Calculated properties

PBE+D3(BJ) run on 2H-SiC [P63mc], (10-10) surface, 21.4 Å film, hydrogen-capped finished: E_vac − E_CBM = 2.46 eV
DFT-PBEsol run on orthorhombic Si3GeSn2 [Imm2], (100) slab, 6.2-Å-thick slab passivated with hydrogen finished: surface energy referenced to the bulk and molecular H2 = 0.258 J/m2
WC run on rhombohedral silver tin diselenide [R-3m], Ag_Sn^0 defect, relative to the pure elements, supercell of 28 atoms (remark: doubtful: it includes the strain energy of another functional's geometry) finished: defect formation energy = 1.61 eV
DFT-PBE run on orthorhombic GeSiO4 [P2_12_12], (010) slab, 4.7-Å-thick slab finished: specific surface energy = 0.41 J/m2